First-principles data

fluorinated α-Al2O3(0001), θ(F) = 10.2 nm⁻², ligand transfer F* + HCOOH → HCOO* + HF, which hands HCOO to a top Al atom (originally bonded to 2 O and 2 F), cell area 1.37 nm² by r2SCAN+rVV10 (remark: the starting site has a lower form) → net Bader charge on the reacting Al atom at the saddle point 2.61 e, net Bader charge on the reacting F atom at the saddle point -0.81 e, net Bader charge on the reacting H atom at the saddle point 0.69 e